Si hopping along Si⁰-Si³⁺-O at a Si(110)/SiO2 interface, model D (entry 18: Si-Si 2.36 Å, Si-O-Si 129°) / DFT-HSE06 / formation energy referenced to the atom in crystalline Si: 2.59 eV / E_final − E_initial for the jump: 0.510 eV / E_mig: 1.60 eV